Simulation summary

Crystal  Symmetry  Case  Theory  Remark  Result
alpha-Ti  -  diffusion of Ti-site Pt via Ti vacancies, path: the lowest for long-range travel within one plane  RPBE  a rival form or path lies close; the same calculation in PBEsol missed its lab check  migration volume (positive if pressure raises the barrier) 2.0 Å³; slope of the migration barrier with tensile biaxial strain in the (001) plane -28 meV/%; slope of the migration barrier with tensile strain under uniaxial stress along [100] (minimum over orientations) -34 meV/%; slope of the migration barrier with tensile strain under uniaxial stress along [100] (maximum over orientations) 43 meV/%
rutile GeO2  P42/mnm  Br migration by the interstitial mechanism, path: the lowest for long-range travel, charge -1  HSE06  a rival form or path lies close; not checked against measurements  migration volume (positive if pressure raises the barrier) 0.9 Å³; slope of the migration barrier with tensile biaxial strain in the (001) plane -150 meV/%; slope of the migration barrier with tensile strain under uniaxial stress along [100] (minimum over orientations) -52 meV/%; slope of the migration barrier with tensile strain under uniaxial stress along [100] (maximum over orientations) -30 meV/%
bixbyite Y₂O₃  -  diffusion of Y-site La via Y vacancies, path: the lowest for long-range travel, charge -3  PBEsol  a rival form or path lies close; not checked against measurements  migration volume (positive if pressure raises the barrier) -0.7 Å³; slope of the migration barrier with tensile biaxial strain in the (001) plane (minimum over orientations) -132 meV/%; slope of the migration barrier with tensile biaxial strain in the (001) plane (maximum over orientations) 138 meV/%; slope of the migration barrier with tensile strain under uniaxial stress along [110] (minimum over orientations) -140 meV/%; slope of the migration barrier with tensile strain under uniaxial stress along [110] (maximum over orientations) 88 meV/%
θ-Al₂O₃  C2/m, monoclinic  migration of the Pt interstitial, path: the lowest for long-range travel along one line, charge +2  r²SCAN  a rival form or path lies close; not checked against measurements  migration volume (positive if pressure raises the barrier) -2.3 Å³; slope of the migration barrier with tensile biaxial strain in the (001) plane 115 meV/%; slope of the migration barrier with tensile strain under uniaxial stress along [100] -125 meV/%
Ni  Fm-3m  Pd migration by the vacancy mechanism, path: the lowest for long-range travel, on Ni's site, paired with a vacancy of Ni  PBEsol  a rival form or path lies close; the same calculation in RPBE missed its lab check  migration volume (positive if pressure raises the barrier) 1.1 Å³; slope of the migration barrier with tensile biaxial strain in the (111) plane (minimum over orientations) -54 meV/%; slope of the migration barrier with tensile biaxial strain in the (111) plane (maximum over orientations) 11 meV/%; slope of the migration barrier with tensile strain under uniaxial stress along [100] (minimum over orientations) -90 meV/%; slope of the migration barrier with tensile strain under uniaxial stress along [100] (maximum over orientations) 39 meV/%
W  -  diffusion of W-site Zr via W vacancies, path: the lowest for long-range travel  r²SCAN  the same calculation in PBEsol missed its lab check  migration volume (positive if pressure raises the barrier) 0.7 Å³; slope of the migration barrier with tensile biaxial strain in the (110) plane (minimum over orientations) -76 meV/%; slope of the migration barrier with tensile biaxial strain in the (110) plane (maximum over orientations) 57 meV/%; slope of the migration barrier with tensile strain under uniaxial stress along [100] (minimum over orientations) -11 meV/%; slope of the migration barrier with tensile strain under uniaxial stress along [100] (maximum over orientations) 3 meV/%